First-principles data

| compound | symmetry | case | measured | method | remark | result |
|---|---|---|---|---|---|---|
| Y$_6$ZrN$_7$ | R-3, rhombohedral | - | - | r2SCAN meta-GGA | - | mean atomic volume 14.2 Å3/atom |
| BNTe$_3$ | P321, trigonal | - | - | HSE06 hybrid DFT | without spin-orbit coupling | calculated band gap 0.43 eV |
| KNaLiAs | P6$_3$mc, hexagonal | - | - | r2SCAN meta-GGA | - | K$_0$ 17 GPa |
| YAl(BO$_3$)$_2$ | R-3, rhombohedral | (10-14) surface plane | - | r2SCAN meta-GGA | - | ionization potential (IP) 6.80 eV |
| Ba$_2$Te | Pnma, orthorhombic | - | - | r2SCAN meta-GGA | - | G-modulus 8 GPa; Young modulus 20 GPa |
| NaLi$_2$PO$_4$ | Pmn2$_1$, orthorhombic | - | - | r2SCAN meta-GGA | - | hydrostatic piezoelectric coefficient d$_h$ 2.3 pC/N; minimum principal piezoelectric strain coefficient for a field along the polar axis -5.8 pC/N; max. piezoelectric shear coefficient d$_{shear}$ 14.3 pC/N; max. thickness-shear k² 8.7 % |
| GaTiTaO6 | P42nm | - | - | r2SCAN meta-GGA | - | mean atomic volume 10.7 Å3/atom |
| BeMn(BO3)2 | R-3 | - | - | r2SCAN+U | - | mean atomic volume 7.7 Å3/atom |
| Pb$_2$BiSn$_2$PTe$_4$ | Cm, monoclinic | - | - | HSE06 hybrid DFT | - | calculated E$_g$^dir 0.45 eV |
| NaAlSn$_4$Ge | P1, triclinic | - | - | r2SCAN+rVV10 | - | crystal density 4.81 g/cm3; signed distance to the hull of all other phases (positive above) 48 meV atom⁻¹; energy of cohesion 3.32 eV atom⁻¹ |
| Pb$_2$MgMoO$_6$ | Pnma, orthorhombic | - | - | r2SCAN+U | - | crystal density 8.01 g/cm3; signed distance to the hull of all other phases (positive above) 34 meV atom⁻¹ |
| Mg$_3$V$_2$O$_8$ (magnesium orthovanadate) | R-3m, rhombohedral | - | Mg3V2O8 (orthorhombic, Cmce): density 3.473 g/cm³ (calculated from unit cell, X-ray) | r2SCAN meta-GGA | - | crystal density 3.53 g/cm3; signed distance to the hull of all other phases (positive above) 19 meV atom⁻¹; energy of cohesion 5.68 eV atom⁻¹ |
| SrCuZnAl$_3$ | P-6m2, hexagonal | - | - | DFT (PBEsol) | - | net spin moment 0.00 Bohr magnetons per atom |
| PbGeTe$_2$ | R3m, rhombohedral | - | - | r2SCAN meta-GGA | - | ε$_∞$ 30.64 |
| ZnO (zinc monoxide) | F-43m, cubic | temperature: 300 | ZnO (P63mc): thermal conductivity 54 W/(m K) (single crystal, along c, 300 K) | r2SCAN meta-GGA | - | c-axis phonon thermal conductivity κ$_{ph}$ at room temperature (Boltzmann transport equation, r²SCAN meta-GGA) 53.18 W/mK; phonon thermal conductivity divided by linear expansion coefficient at room temperature from r2SCAN 14.33 MW/m |
| Ca$_6$MgZrIr | P4/nmm, tetragonal | - | - | r2SCAN meta-GGA | - | formation enthalpy -0.20 eV atom⁻¹ |